Simulation summary

clean rutile SnO2(110) slab, ordered monolayer of the carboxylic acid C8H8O2 (R-COOH → RCOO* + H*, R = benzyl, H* on a surface anion), 2.33 molecules per nm², 1 per cell | optB88-vdW on rev-vdW-DF2 geometries (remark: not checked against measurements; sensitive to the slab's thickness) | reaction energy per molecule (from the uncoated surface and the gas, negative if favourable) -3.23 eV
clean hexagonal La2O3(0001), ordered monolayer of the phosphonic acid C12H27O3P (R-PO(OH)2 → RPO3H* + H*, R = dodecyl, H* on a surface anion), 2.99 molecules per nm², 2 per cell | optB88-vdW on rev-vdW-DF2 geometries (remark: not checked against measurements; protons moved, so the layer isn't quite the equation's product; includes a rearrangement of the surface) | reaction energy per molecule (from the uncoated surface and the gas, negative if favourable) -4.99 eV
clean AlN(10-10), ordered monolayer of the alcohol C10H5F17O (R-OH → RO* + H*, R = 1H,1H,2H,2H-perfluorodecyl, H* on a surface anion), 2.59 molecules per nm², 2 per cell | rev-vdW-DF2 (remark: not checked against measurements) | reaction energy per molecule (from the uncoated surface and the gas, negative if favourable) -3.93 eV | reaction energy per area (from the uncoated surface and the gas, negative if favourable) -10.2 eV/nm²
clean rutile TiO2(110) slab, ordered monolayer of the carboxylic acid C9H18O2 (R-COOH → RCOO* + H*, R = octyl, H* on a surface anion), 3.49 molecules per nm², 2 per cell | rev-vdW-DF2 (remark: not checked against measurements; sensitive to the slab's thickness) | reaction energy per molecule (from the uncoated surface and the gas, negative if favourable) -2.18 eV | reaction energy per area (from the uncoated surface and the gas, negative if favourable) -7.6 eV/nm²
bare tetragonal SrTiO3(001), SrO-ended, ordered monolayer of the thiol C6H6S (R-SH → RS* + H*, R = phenyl, H* on a surface anion), 4.95 molecules per nm², 3 per cell | rev-vdW-DF2 (remark: not checked against measurements; protons moved, so the layer isn't quite the equation's product) | reaction energy per molecule (from the uncoated surface and the gas, negative if favourable) -1.46 eV | reaction energy per area (from the uncoated surface and the gas, negative if favourable) -7.2 eV/nm²
bare Al(111), ordered monolayer of the thiol C12H23F3S (R-SH → RS* + ½ H2, R = 12,12,12-trifluorododecyl), 3.63 molecules per nm², 1 per cell | rev-vdW-DF2 (remark: not checked against measurements; a thicker slab binds a little more weakly) | reaction energy per molecule (from the uncoated surface and the gas, negative if favourable) -2.26 eV | reaction energy per area (from the uncoated surface and the gas, negative if favourable) -8.2 eV/nm²